{"formula": "Cd2ZnTe3", "sg": "Cc", "case": "Te on Zn's site", "xc": "DD-RSH-CAM", "transition level above valence band (-1/-2) [eV]": 1.59, "transition level below conduction band (-1/-2) [eV]": 0.60}